rSCAN predicts that AuIn (space group Pm-3m) (remark: doubtful: it includes the strain energy of another functional's geometry) has a ΔE relative to Cmmm of 34.55 meV per atom.
DFT-r2SCAN predicts that MoAg (space group Pm-3m) (remark: doubtful: it includes the strain energy of another functional's geometry) has a ΔE relative to Cmmm of 504.1 meV per atom.
PET-OMAD-S (machine-learned potential) gives cubic RuCu (space group Pm-3m, no. 221) a ΔE relative to Cmmm of 81.78 meV per atom.
PET-OMAD-S (machine-learned potential) predicts that hexagonal PbBi (space group P-6m2, no. 187) has a ΔE relative to Cmmm of 13.91 meV per atom.
MS2 predicts that SrLa (space group P-6m2) (remark: doubtful: it includes the strain energy of another functional's geometry) has a ΔE relative to Cmmm of -19.33 meV per atom.
WC predicts that cubic CoFe (space group Pm-3m, no. 221) (remark: doubtful: it includes the strain energy of another functional's geometry) has a ΔE relative to Cmmm of -41.84 meV per atom.
DFT-PBE predicts that monoclinic SbNbO₄ (space group P2₁/c, no. 14) (remark: doubtful: it includes the strain energy of another functional's geometry) has a ΔE relative to Cmmm of -152.1 meV per atom.
DFT-PBE gives RuCo (space group Pm-3m) (remark: doubtful: it includes the strain energy of another functional's geometry) a ΔE relative to Cmmm of -33.46 meV per atom.